Computed values

crystal, symmetry, case, method, remark, result
Sb4MnSe8, #166, on the lattice of Ti4MnSe8, vdW-DF-cx, -, net magnetization 0.3 μB per atom
HfAg2MgSe4, #82, -, HSE12s, -, me* 0.44 m0
AlNb8, #139, on the lattice of Nb8In, GGA-PBEsol, -, density of states N(E) averaged over approximately EF ± 0.2 eV 1.069 states/eV per atom; G_Hill 29.62 GPa; Young's modulus E in the Hill approximation 83.45 GPa; C11 183.6 GPa; C12 152.8 GPa; C13 119.9 GPa
Sr3Al3Ge2TaO14, #150, -, DFT-LDA, doubtful: it includes the strain energy of another functional's geometry, formation energy per atom -3.1 eV atom⁻¹
Al6ZnMgEu2, #21, +1.5% biaxial strain in the (100) plane, HSE06 hybrid DFT, doubtful, density of states N(E) averaged over approximately EF ± 0.2 eV 0.210 states/eV per atom
AlMg2Si2, #71, -0.8% uniaxial strain along [010], r²SCAN+D3(BJ), -, "density of states N(E) averaged over approximately EF ± 0.2 eV 0.311 states/eV per atom; E_strained − E_unstrained 0.731 meV/atom; uniaxial stress (+ tensile, − compressive) -1.746 GPa"
Hf13Ba2O22, #64, on the lattice of Ba2Ti13O22, AM05, -, theoretical band gap 0.0 eV
MoNbO5, #51, -, PBEsol+DMFT, -, max. long-lived d moment (PM state) 0.212 Bohr magnetons; highest instantaneous on-site magnetic moment of the d electrons 1.607 Bohr magnetons; mass enhancement factor 1.188
ZnCo, #123, -, vdW-DF-cx, -, density of states N(E) averaged over approximately EF ± 0.2 eV 1.582 states/eV per atom; Fermi-surface average of vF 2.275 10⁵ m/s; spin polarization around the Fermi energy -78.83 %; largest local magnetic moment (spin contribution) 1.106 Bohr magnetons
Rh2VAl, Fm-3m, -, DFT-LDA, -, net magnetization 0.3 μB per atom
Ag2Al2STe3, P1, P1 order with 42% unlike pairs, AM05, -, me* 0.14 m0
SrCaOsH6, F-43m, -, r2SCAN meta-GGA, doubtful, directional harmonic mean hole mass ⟨1/mh*⟩⁻¹ 6.782 m0